Calculated properties

Within r²SCAN, silver sulfite [No. 14] is found to have a strongest infrared line of 963 cm-1, a strongest infrared line's intensity of 872 km/mol, a total infrared intensity of 2621 km/mol and a highest polar longitudinal frequency of 1031 cm-1.
fluorite-type AuIn2 was studied in r²SCAN, where its vibrational free energy (50 K) equals 16 meV/atom, its vibrational free energy (100 K) equals 8 meV/atom, its vibrational free energy (200 K) equals -24 meV/atom, its vibrational free energy (298 K) equals -67 meV/atom, its vibrational free energy (600 K) equals -244 meV/atom and its vibrational free energy (1000 K) equals -540 meV/atom.
Within r2SCAN+U and HSE06, InCr(BF4)F2 [No. 1] is found to have a highest polar longitudinal frequency of 1189 cm-1.
In3GeO6 [No. 36] was studied in r²SCAN, where its rms displacement along one axis at 0 K (In) equals 0.035 Å, its rms displacement along one axis at 0 K (Ge) equals 0.037 Å and its rms displacement along one axis at 0 K (O) equals 0.060 Å.
Within HSE06 + spin-orbit coupling, holes in C12H12F4O8Zn [No. 2] (remark: The holes are so heavy that they may hop rather than move in bands, which the calculation assumes) is found to have a Seebeck coefficient at 900 K (doping 1e+18 per cm³) of 766 μV/K, a Seebeck coefficient at 900 K (doping 1e+19 per cm³) of 568 μV/K, a Seebeck coefficient at 900 K (doping 1e+20 per cm³) of 369 μV/K and a Seebeck coefficient at 900 K (doping 1e+21 per cm³) of 166 μV/K.
Within r²SCAN, lanthanum oxytelluride [No. 139] (at 300 K) is found to have a lattice thermal conductivity of 7.8 W/(m K), an isotopically pure lattice thermal conductivity of 7.9 W/(m K), a lattice thermal conductivity in 100 nm grains of 5.6 W/(m K), a lattice thermal diffusivity of 4.7 mm²/s, an isochoric heat capacity of 1.65 MJ/(m³ K) and a heat capacity weighted anharmonic linewidth percent of frequency of 1.6.
Electrons in Ba3Bi2MgO9 [No. 164] was studied in r2SCAN + spin-orbit coupling (remark: The undoped crystal's own electrons and holes change the coefficient by 10 μV/K or more up to 10¹⁹ per cm³ at 300 K, up to 10¹⁹ at 600 K and up to 10²⁰ at 900 K, and the second set's often at heavier doping and lower temperature too. Those values hang on the overlap, and on giving electrons and holes the same relaxation time. r2SCAN can close a real gap. HSE06 gives these bands a gap of 0.74 eV), where its Seebeck coefficient at 300 K (doping 1e+18 per cm³) equals -26 μV/K, its Seebeck coefficient at 300 K (doping 1e+19 per cm³) equals -37 μV/K and its Seebeck coefficient at 300 K (doping 1e+20 per cm³) equals -28 μV/K.
Within r2SCAN+rVV10, As2TeSe2 [No. 160] is found to have a calculated band gap of 0.65 eV. When As2TeSe2 (amorphous) is measured, the optical gap is 1.0 eV (298 K, photon energy where absorption coefficient is about 8 cm-1, optical transmission).
CeCrS3 [No. 62] (at 300 K) was studied in r²SCAN, where its median speed (heat carriers along the worst direction) equals 1.9 km/s and its median lifetime (heat carriers along the worst direction) equals 15 ps.
Within r²SCAN, magnesium iodate [No. 4] is found to have a nearest neighbours (I–O) of 1.81 Å and a nearest neighbours (Mg–O) of 2.06 Å.
Holes in β-HfMo2O8 [C2/c] was studied in HSE06 + spin-orbit coupling, where its Seebeck coefficient at 600 K (doping 1e+18 per cm³) equals 808 μV/K, its Seebeck coefficient at 600 K (doping 1e+19 per cm³) equals 609 μV/K, its Seebeck coefficient at 600 K (doping 1e+20 per cm³) equals 411 μV/K and its Seebeck coefficient at 600 K (doping 1e+21 per cm³) equals 216 μV/K.
K3Cu3P2 [No. 166] (at 300 K) was studied in r²SCAN, where its lattice thermal conductivity within one 100 nm grain (a) equals 1.1 W/(m K), its lattice thermal conductivity within one 100 nm grain (b) equals 1.1 W/(m K) and its lattice thermal conductivity within one 100 nm grain (c) equals 0.87 W/(m K).
Within r2SCAN+rVV10, CdSnAsP [No. 24] (at 600 K) is found to have a frequency below which heat is carried in 100 nm grains (50%) of 41 cm-1 and a frequency below which heat is carried in 100 nm grains (90%) of 105 cm-1.
hexagonal TlNiF3 (at 300 K) was studied in r2SCAN+U, where its lattice thermal conductivity equals 1.6 W/(m K), its isotopically pure lattice thermal conductivity equals 1.6 W/(m K), its lattice thermal conductivity in 100 nm grains equals 1.3 W/(m K), its lattice thermal diffusivity equals 0.60 mm²/s, its isochoric heat capacity equals 2.63 MJ/(m³ K) and its heat capacity weighted anharmonic linewidth percent of frequency equals 4.1.
Within HSE06, Cs3Cr2Cl9 [P63/mmc] is found to have an electronic permittivity of 2.97, a refractive index of 1.72, a birefringence of 0.045, a reflectance below the gap of 0.071 and an electronic polarisability of 37.2 Å³ per formula unit.
Within HSE06 + spin-orbit coupling, SrMgSn [No. 62] is found to have a undoped carriers of each sign (300 K) of 9.6e+18 per cm³, a undoped carriers of each sign (600 K) of 3e+19 per cm³ and a undoped carriers of each sign (900 K) of 6.4e+19 per cm³.